r2SCAN+U run on MnCrO4 in Cmcm, (011) surface, ending in 4 O over Cr, from the bulk band edges finished: electron affinity (EA) = 5.88 eV